DFT results

According to r2SCAN, a neutral Pt_Si center in ordered TiPtGe0.6Si0.4 (No. 44) (30-atom cell, from the pure elements) has an energy of formation of 2.60 eV.
According to r2SCAN, a neutral Al-on-Zn antisite (site 2 of 4) in Mg3Zn8Al (Cm) (36-atom cell, from the pure elements) has an energy of formation of 0.29 eV.